First-principles data

* α-cristobalite SiO2(101) with 4.9 single silanols per nm², band of the antisymmetric Hf-Cl stretch of Cl bonded to Hf (mixed with the torsion of OH bonded to Si; one mode per cell) at the reacting site before the step O-HfCl3* + H2 → O-HfHCl2* + HCl (earlier: HfCl4 binds at O-H and loses Cl as HCl), 1.6 nm² cell: r2SCAN+rVV10 (remark: not checked against measurements; less sure, as it couples to atoms that were held) infrared intensity (per cell, field normal to the surface) 6.2 km/mol